| formula | space group | theory | density [g/cm³] | energy above competing phases [meV/atom] | cohesive energy [eV/atom] |
|---|---|---|---|---|---|
| CuNOF4 | Cc | r2SCAN+rVV10 | 3.32 | 21 | 3.36 |